Simulation summary

VPt5 (space group P4/mmm) was studied in MACE-MPA-0 (machine-learned potential), where its lowest zone-center optical phonon frequency (negative if imaginary) equals 44.80 cm^-1.
KAgC2 (space group P4/mmm) (-2.25% biaxial strain in the (110) plane, other dimensions held) was studied in PET-OMat-S (machine-learned potential), where its E_strained − E_unstrained equals 13.42 meV per atom and its average in-plane normal stress (+ tensile, − compressive) equals -4.082 GPa.
MgAuZn2Se4 (space group I-42m) (+2.4% biaxial strain in the (001) plane, other dimensions held) was studied in GGA-PBEsol (remark: without LO-TO splitting), where its highest-frequency Γ mode without LO–TO splitting equals 257 cm^-1.
BTe (space group R3m) was studied in GW (G0W0@r²SCAN), where its theoretical bandgap energy equals 2.2 eV.